Simulation summary

Cs$_4$ZnGe$_2$O$_7$ (space group P$\bar{1}$, triclinic) by r²SCAN => average Bader volume of Cs 36.1 Å^3, average Bader volume of Zn 14.5 Å^3, average Bader volume of Ge 8.3 Å^3, average Bader volume of O 18.1 Å^3
Rh6IrAl (space group P4/mmm) by r²SCAN => zz component of the Al electric-field-gradient tensor in its principal axis system -0.22 ×10²¹ V/m², Al-site field-gradient asymmetry parameter 0.00, absolute value of the nuclear quadrupole coupling constant of aluminum 0.784 MHz, highest nuclear quadrupole resonance frequency of aluminum 0.235 MHz
Ir$_3$Te$_2$Se$_4$ (space group C2/m, monoclinic) by r²SCAN => elastic constant C$_{11}$ 241 GPa, elastic constant C$_{12}$ 78.6 GPa, elastic constant C$_{13}$ 86.7 GPa, elastic constant C$_{22}$ 218 GPa, elastic constant C$_{23}$ 70.2 GPa, elastic constant C$_{33}$ 121 GPa
actinium manganese neptunium oxide (Ac$_2$MnNpO$_8$) (space group P$\bar{1}$, triclinic) by r²SCAN => hole effective mass at 3° from [1$\bar{1}$0] 3.9 m₀, valence-band hole effective mass at an angle of 2° to c 10 m₀
titanium niobium carbide (Ti$_2$NbC) (space group C2/m, monoclinic) by r²SCAN => average interband ε₂ between 800 and 2500 nm 35
potassium mercury fluoride (KHg$_2$F$_6$) (space group C2/m, monoclinic) by r2SCAN+rVV10 => zz component of the K electric-field-gradient tensor in its principal axis system 1.98 ×10²¹ V/m², K-site field-gradient asymmetry parameter 0.41, absolute value of the nuclear quadrupole coupling constant of potassium 2.89 MHz, highest nuclear quadrupole resonance frequency of potassium 1.49 MHz
BaNiAuSn$_2$ intermetallic (space group P4/nmm, tetragonal) by r²SCAN => color coordinate L* 77, a* (CIELAB colour) 2, CIE b* 15, chroma in the CIE L*a*b* colour space 15
Sr2LaPd4Ge4 (space group Immm) by r²SCAN => number of electrons in occupied 5d states per La atom 1.9, centroid of the occupied La 5d PDOS (E$_F$ = 0) -2.36 eV, number of electrons in occupied 4f states per La atom 0.2, centroid of the occupied La 4f PDOS (E$_F$ = 0) -1.66 eV, number of electrons in occupied 4d states per Pd atom 9.4, centroid of the occupied Pd 4d PDOS (E$_F$ = 0) -3.38 eV
sodium rhenium bromide (Na$_3$ReBr$_8$) (space group C222, orthorhombic) by r2SCAN+rVV10 => magnetization 0.066 T, spin polarization ratio at the Fermi level 99 %
Zn$_2$AsCl (space group I$\bar{4}$2d, tetragonal) by r²SCAN => number of electrons in occupied 3d states per Zn atom 10, Zn 3d-band center vs. VBM (occupied states) -6.31 eV, number of electrons in occupied 4s states per As atom 1.8, As 4s-band center vs. VBM (occupied states) -10.04 eV, number of electrons in occupied 4p states per As atom 4.7, As 4p-band center vs. VBM (occupied states) -1.51 eV
sodium zirconium tin selenide (Na$_2$ZrSnSe$_4$) (space group P2/m, monoclinic) by r2SCAN+rVV10 => color coordinate L* 61, a* (CIELAB colour) 14, CIE b* 3, chroma in the CIE L*a*b* colour space 15
SrCaCd$_2$Pb$_2$ intermetallic (space group P3m1, trigonal) by r²SCAN => atomic volume 29.2 Å^3/atom